Simulation summary

O5 Ru1 W1 in Amm2 / CHGNet 0.3.0 (machine-learned potential) / cell volume per atom: 13.5 Å³/atom
Ge6 Si5 Sn1 in Pmm2, +1.5% uniaxial strain along [010] / GFN1-xTB (tight binding) / strain energy per atom: 1.630 meV atom⁻¹ / axial stress under uniaxial loading (tensile positive): 1.428 GPa